1. a-Hf$_{18.18}$N$_{18.18}$O$_{45.45}$Si$_{18.18}$, substitutional Y on the Hf site, site-averaged: HSE06 (remark: this method missed its lab check in oxides; a learned potential made the glass) vertical level above valence band (charge 0 to -1) 1.99 eV, vertical level below conduction band (charge 0 to -1) 2.41 eV